Calculated properties

When Mg2BrCl3 (R-3m) is calculated with r2SCAN+rVV10, the mean Mg Bader volume is 5.5 Å3, the mean Br Bader volume is 35.9 Å3 and the mean Cl Bader volume is 30.9 Å3.
We ran r²SCAN on FeCo2Ir (P4/mmm) and found that its mean Fe Bader volume is 10.8 Å3, its mean Co Bader volume is 10.6 Å3 and its mean Ir Bader volume is 17.4 Å3.
When C6H19N7O4 (P-1) is calculated with r2SCAN+rVV10, the mean C Bader volume is 6.3 Å3, the mean H Bader volume is 4.2 Å3, the mean O Bader volume is 16.9 Å3 and the mean N Bader volume is 16.5 Å3.
We ran r²SCAN on Y3Ni2RhIn3 (P-62m) and found that its mean Y Bader volume is 16.1 Å3, its mean Ni Bader volume is 22.3 Å3, its mean Rh Bader volume is 22.3 Å3 and its mean In Bader volume is 23.3 Å3.
When UCo2Ge2 (I4/mmm) is calculated with r²SCAN, the mean U Bader volume is 20.6 Å3, the mean Co Bader volume is 13.2 Å3 and the mean Ge Bader volume is 16.6 Å3.
We ran r2SCAN+U on MgNiF6 (R-3) and found that its mean Mg Bader volume is 4.6 Å3, its mean Ni Bader volume is 6.0 Å3 and its mean F Bader volume is 12.9 Å3.
When SrHfZn4 (P6/mmm) is calculated with r²SCAN, the mean Sr Bader volume is 21.1 Å3, the mean Hf Bader volume is 15.8 Å3 and the mean Zn Bader volume is 21.4 Å3.
When LaRhZn (C2/m) is calculated with r²SCAN, the mean La Bader volume is 22.3 Å3, the mean Rh Bader volume is 23.0 Å3 and the mean Zn Bader volume is 18.0 Å3.